Calculated properties

BLYP predicts that GaAl₃N₃As in R3m, No. 160 has an average DOS within approximately ±0.2 eV of the Fermi level of 0.164 states/eV per atom.
HISS predicts that Cs₃LaSc₂S₆ in Cm, No. 8 has a speed of sound (shear waves, polycrystal) of 2.493 km/s and a Debye temperature from elastic constants of 272.3 K.
EAM (force field) predicts that L21 TaNi₂Al (+0.5% (001) biaxial strain) has an energy difference ΔE with respect to the unstrained lattice of 0.090 meV atom⁻¹ and a half-trace of the in-plane stress tensor (compression negative) of 0.225 GPa.
r2SCAN+SOC predicts that Ge₃Si₂C in P3m1, No. 156 has an average DOS within approximately ±0.2 eV of the Fermi level of 0.060 states/eV per atom.